Calculated properties

1. SrHgSiSe4 (space group Ama2), As_Se defect: the study of a defect in HSE06 (with r2SCAN+rVV10's lattice and size correction) EC − ED (HSE06) 1.88 eV, defect acceptor ionization energy EA − EV calculated with HSE06 0.74 eV, depth of the deepest CTL from the closest band edge (HSE06 hybrid functional) 0.74 eV
2. BeZnSi2P4 (space group I-4), Se_P defect: a hydrogen-like model (on r2SCAN's band mass) (remark: a hydrogen-like estimate) EC − ED (HSE06) 0.05 eV, depth of the deepest CTL from the closest band edge (HSE06 hybrid functional) 0.05 eV
3. As2SeS2 (space group P21/c), As_S defect: the study of a defect in HSE06 (with r2SCAN+rVV10's lattice and size correction) EC − ED (HSE06) 1.00 eV, defect acceptor ionization energy EA − EV calculated with HSE06 1.32 eV, depth of the deepest CTL from the closest band edge (HSE06 hybrid functional) 0.84 eV
4. Bi2O2Se (space group I4/mmm), Si_Bi defect: a hydrogen-like model (on r2SCAN's band mass) (remark: a hydrogen-like estimate) EC − ED (HSE06) 0.00 eV, depth of the deepest CTL from the closest band edge (HSE06 hybrid functional) 0.00 eV
5. Hf7ZrO16 (space group P-1), Cr on Zr's site: the study of a defect in HSE06 (with r2SCAN's lattice and size correction) EC − ED (HSE06) 4.88 eV, defect acceptor ionization energy EA − EV calculated with HSE06 1.46 eV, depth of the deepest CTL from the closest band edge (HSE06 hybrid functional) 1.46 eV
6. moganite (SiO2) (space group C2/c), Al_Si defect: the study of a defect in HSE06 (with r2SCAN's lattice and size correction) EC − ED (HSE06) 7.72 eV, defect acceptor ionization energy EA − EV calculated with HSE06 1.42 eV, depth of the deepest CTL from the closest band edge (HSE06 hybrid functional) 1.42 eV
7. Ba3Ho2O6 (space group I4/mmm), Hf_Ho defect: the study of a defect in HSE06 (with r2SCAN's lattice and size correction) (remark: 4f levels left out) EC − ED (HSE06) 0.50 eV, depth of the deepest CTL from the closest band edge (HSE06 hybrid functional) 0.50 eV
8. AgGaTeSe (space group I212121), Na_i defect: a hydrogen-like model (on r2SCAN+rVV10's band mass) (remark: a hydrogen-like estimate) EC − ED (HSE06) 0.01 eV, depth of the deepest CTL from the closest band edge (HSE06 hybrid functional) 0.01 eV